Computed values

the reaction HCHO* → CH2* + O* on Mo(110) precovered with 1.7 C6H6 per nm², 1.75 nm² cell / optB88-vdW//rev-vdW-DF2 (remark: the same calculation in rev-vdW-DF2 missed its lab check on clean surfaces' barriers; the clean surface's cell may differ in width) / ΔΔE_TS (covered − clean, each vs. gas phase) 0.03 eV
reaction Ru(cymene)(tmm)* → Ru(cyclo[C(C(CH3)2)CHCHC(CH3)CHCH])(tmm)* + H* on Ru(0001) precovered with 1.9 tmm per nm², 1.59 nm² cell, cymene: p-cymene, tmm: trimethylenemethane / rev-vdW-DF2 (remark: this method missed its lab check on clean surfaces' barriers; the barrier may be too high, as the path starts above the reactants' lowest state; it binds differently on the clean surface) / ΔΔE_TS (covered − clean, each vs. gas phase) 1.60 eV